Computed values

Q: What does r2SCAN give for Sc₄Sb₂PSe in P4/mmm?
A: The V/N is 23 A^3/atom.

Q: What does PBEsol give for La₃B₂C₂N₂ in C2/m (-1% equibiaxial strain in (100))?
A: The calculated band gap Eg is 0.0 eV.

Q: What does SevenNet-l3i5 (machine-learned potential) give for Zr₄Ti₄ZnAg₃ in I4mm?
A: The min. optical phonon freq. at Γ (imag. as negative) is 34.15 1/cm.

Q: What does r2SCAN give for Fe₆IrSi in R3̄m?
A: The V/N is 12 A^3/atom.

Task: estimate the PET-OMat-S+D3(BJ) (machine-learned potential) result for TaMnCoAl in F4̄3m (remark: without LO-TO splitting).
Answer: top zone-centre optical mode 345 1/cm

Q: What does MACE-MPA-0 (machine-learned potential) give for Ni₂Ge in P6̄2m (remark: doubtful: it relaxed to a cell whose proportions differ from the given one's by over 8%)?
A: The C44 is 83.55 GPa, the ν_VRH is 0.339, the polycrystalline P-wave velocity is 5.419 km s⁻¹, the aggregate shear-wave velocity VS is 2.675 km s⁻¹ and the Debye temperature ΘD from the average sound velocity is 391.3 K.

Task: estimate the PBE0 result for Ag₂MgSiS₄ in Pmn2₁ (constrained to the Ag₂CdSiS₄ lattice).
Answer: calculated direct gap Eg,dir 3.456 eV

Q: What does r2SCAN give for TaW₂Mo₅ in P4/mmm?
A: The density of states N(E) averaged over approximately EF ± 0.4 eV is 0.450 states/eV per atom and the total-energy difference E − E(ordered I4/mmm) is -1.199 meV/atom.

Task: estimate the r2SCAN+D3(BJ) result for C₁₀H₄N₂S₂ in P2₁/c.
Answer: electron band mass 2.46 m_e

Task: estimate the HSE06+D3(BJ) result for TaMo4Se10 in P1.
Answer: density of states N(E) averaged over approximately EF ± 0.4 eV 0.250 states/eV per atom

Task: estimate the SCAN result for TlIrS₂ in P6₃/mmc.
Answer: density of states N(E) averaged over approximately EF ± 0.2 eV 0.180 states/eV per atom

Q: What does r2SCAN give for Co₄PtAl₅ in P4/mmm (-0.8% equibiaxial strain in (001))?
A: The unit cell dimension a is 2.782 Å, the unit-cell edge length c is 15.22 Å, the theoretical density is 7.976 g/cm³, the average distance from each atom to its closest neighbor is 2.465 Å, the d_min(Pt–first shell) is 2.682 Å and the longest Pt–X distance (X = first-shell neighbor) is 2.782 Å.